{"compound": "amorphous ternary oxide containing gallium and zinc in a mole ratio of 5 to 1", "system": "O atom (bonded to 2 Ga and 1 Zn; 2.88 Å from the defect) at an O vacancy with two H 2.7 and 4.2 Å away (charge +2; as one H on metal and a hydroxyl; the missing O was bonded to 3 Ga; the metals nearest to the vacant site are Ga at 2.0 Å, Ga at 2.1 Å, Ga at 2.4 Å, Ga at 2.8 Å and Ga at 3.4 Å)", "method": "LAK on r2SCAN geometries", "remark": "such values missed their lab check; a learned potential made the glass; the sign means little, as η is near 1", "quadrupole coupling C_Q of ¹⁷O [MHz]": -4.27}
{"compound": "monoclinic HfO2", "space_group": "P21/c", "system": "Ca on Hf's site next to Ti on Hf's site, charge -2, atom: O with 1 Ti at 1.78 Å, 1 Hf at 2.13 Å and 1 Ca at 2.28 Å, 1.8 Å from the defect", "method": "HSE06 ΔSCF on r2SCAN geometries", "remark": "such values missed their lab check", "core-level O 1s binding-energy shift (relative to the same site in the perfect crystal) [eV]": -0.51, "core-level O 1s binding-energy shift (relative to the mean over O's sites in the perfect crystal) [eV]": -0.77}
{"compound": "TiSi2", "space_group": "Cmcm", "system": "Rh migration by the vacancy mechanism, on Ti's site, paired with a vacancy of Ti, axes a < c < b, rich limits set by the pure elements or spontaneous vacancies, ignoring other compounds", "method": "optB86b-vdW on r2SCAN geometries", "remark": "the same calculation in r2SCAN missed its lab check; diffusion in real samples may be far faster", "activation energy of diffusion with equilibrium vacancies (Ti-rich) [eV]": 6.68, "activation energy of diffusion with equilibrium vacancies (Si-rich) [eV]": 4.99}
{"compound": "uncovered (111) face of palladium", "system": "O atom (in CO; bonded to C) of the adsorbed product of the step CoCp(CO)2 → Co(C5H5)(CO)* + CO*, adsorbed at an areal density of 0.95/nm²", "method": "RPBE ΔSCF on r2SCAN+rVV10 geometries", "remark": "not checked against measurements; may be in another magnetic state; the product may have lower forms", "core-level O 1s binding-energy shift (relative to O bonded to C in gaseous CoCp(CO)2, after adding the adsorbate-free surface's work function) [eV]": -3.02}
{"compound": "uncovered (0001) face of titanium", "system": "surface Ti atom (bonded to 9 Ti, and to O of the adsorbate; level with the adsorbate-free surface's top heavy atom; one of 3 alike) beside reacted acetic acid (split into C2H3O (on Ti) and OH (on Ti)), adsorbed at an areal density of 0.84/nm²", "method": "r2SCAN+rVV10", "remark": "other products may be lower", "shortest bond length Ti-Ti [Å]": 2.77, "longest bond length Ti-Ti [Å]": 2.99, "bond length Ti-O (to the adsorbate) [Å]": 2.08}
{"compound": "Ta", "space_group": "No. 136", "system": "H bound to a monovacancy, energetically preferred inequivalent Ta site, equilibrium vacancies, partial pressure of H2 1 bar, compound formation excluded", "method": "RPBE on rescaled r2SCAN geometries", "remark": "not checked against measurements", "log10 of the solubility in H atoms per host atom (100 °C)": -35.0, "log10 of the solubility in H atoms per host atom (400 °C)": -21.0, "log10 of the solubility in H atoms per host atom (800 °C)": -14.5}
{"compound": "In-Ga-Zn oxide (amorphous, 3:1:1 metal atomic ratio)", "system": "O atom (bonded to 2 In and 1 Ga; 3.82 Å from the defect) at interstitial H (charge -1; as a hydroxyl; nearest metals Zn at 2.3 Å, In at 2.5 Å, Zn at 2.5 Å, In at 2.7 Å and In at 3.0 Å)", "method": "r²SCAN", "remark": "not checked against measurements; a learned potential made the glass; metals trap two of the electrons, and in HSE06 such forms are almost never as stable as charge +1; without the cell's charged background, about 0.2 eV higher per unit of positive charge; with the core hole its sign may differ", "initial-state O 1s binding-energy shift (relative to its element's mean in the defect-free film) [eV]": -0.61, "initial-state O 1s binding-energy shift (relative to the same atom without the defect) [eV]": -0.16}
{"compound": "cubic diamond (C)", "system": "Na in an interstitial position, defect charge -1, concentration 1e20 cm⁻³, carrier-phonon scattering not included", "method": "PBEsol (partly with r2SCAN force constants) + T-matrix and Boltzmann transport", "remark": "the same calculation in r2SCAN missed its lab check on dopants that give free carriers; from a small supercell, whose images affect the defect strongly", "lattice thermal conductivity at 300 K (with only the defect's force-constant change, as if it had no mass) [W/(m K)]": 537}
{"compound": "a 2-atom Fe cluster on bare CoSi2(111), ending in a Si-Co-Si trilayer", "system": "lowest form found, unreacted with the surface", "method": "r2SCAN+rVV10", "remark": "this method missed its lab check", "binding energy per atom against isolated adatoms (positive if bound) [eV]": -0.87, "energy to detach one atom as an isolated adatom [eV]": -1.73, "energy per atom relative to the bulk metal [eV]": 0.20, "binding energy per atom against free atoms (positive if bound) [eV]": 4.69}
{"compound": "O-doped 4H-SiC (P6₃mc, 3.0×10²¹ cm⁻³, 6.25% of C sites substituted)", "system": "dopants neutral and periodically repeated, site with 4 Si nearest neighbours (hexagonal), cell held at the undoped r2SCAN lattice, Wyckoff site symmetry m, SOC off", "method": "HSE06 on r2SCAN geometries", "remark": "not checked against measurements; the structure may be peculiar to so small a cell; another form is close in energy, and other methods may prefer it; one dopant per cell can't show mixed charge states", "number of free carriers per dopant in the host's bands": 0.00}
{"compound": "amorphous ternary oxide containing indium and zinc in a mole ratio of 1 to 2", "system": "Zn atom (bonded to 4 O; 2.40 Å from the defect) at interstitial H (charge -1; as a hydroxyl; nearest metals Zn at 2.2 Å, Zn at 2.4 Å, Zn at 2.5 Å, Zn at 2.5 Å and Zn at 2.6 Å)", "method": "r²SCAN", "remark": "such values missed their lab check; a learned potential made the glass; it may ionize in a larger cell; metals trap two of the electrons, and in HSE06 such forms are almost never as stable as charge +1; includes a lasting rearrangement of the glass", "quadrupole coupling C_Q of ⁶⁷Zn [MHz]": 24.4, "field-gradient asymmetry η": 0.52}
{"compound": "isolated slab with 8 metal-atom layers built from bulk ferroelectric Pca21 ZrO2 in the (011) orientation", "system": "biaxially strained by -1.5%, bare surfaces, polar axis [001]", "method": "PBEsol on r2SCAN+rVV10 geometries", "remark": "not checked against measurements; includes the effect of the field from its faces' net charge; it may have no barrier to the lower form; only metastable", "excess energy per surface area (mean of both faces, relative to the equally strained crystal) [J/m²]": 1.742, "energy relative to the bulk monoclinic (P21/c) phase without strain [meV per cation]": 561.9}